DFT results

According to transition-state theory on optB88-vdW//r²SCAN+rVV10, the reaction O-H* + SiMe2(nBu)(NMe2) → O-SiMe2(nBu)* + HNMe2 (SiMe2(nBu)(NMe2) = butyl(dimethylamino)dimethylsilane) on methylated amorphous SiO2 (a model of SiOCH), with 2.8 Si-CH3 and 1.4 OH per nm² (1.45 nm² cell, gas at 10 Pa) (remark: not checked against measurements; one patch of a glass that a learned potential made; the slab may have a lower form) has a lg(k<sub>des</sub>/s⁻¹) for gaseous product desorption, T = 250 °C of 13.0.
At the transition-state theory on r²SCAN+rVV10 level, the reaction N-H* + MoO2Cl2 → N-MoO2Cl* + HCl at a full inhibitor layer of phenol (bound by phenol → C6H5O* + H*; 1.7 per nm²) on a-Si<sub>3</sub>N<sub>4</sub> with 4.3 NH<sub>2</sub>/nm² and 4.3 NH/nm² (at a gas pressure of 10 Pa, in a 1.16 nm² simulation cell) (remark: not checked against measurements; its edge-sharing tetrahedra may be unusually reactive; one patch of a glass that a learned potential made; the slab has a lower form; with estimated vibrations) shows a lg(k<sub>des</sub>/s⁻¹) for gaseous product desorption, T = 400 °C of 11.7 and a log10 of the reactive sticking coefficient at 400 °C of -3.4.